We ran r2SCAN on the (101̄0) surface plane of Au₅Sn (space group R32, No. 155) (8.8 Å slab) and found that its density of states within about 0.2 eV of the Fermi level is 0.269 states/eV per atom. We ran mBEEF on Ta_Nb in NbRh (space group P4/mmm, No. 123) (substituted fraction x = 1/16) (remark: doubtful: it includes the strain energy of another functional's geometry) and found that its substitution energy is -0.1 eV.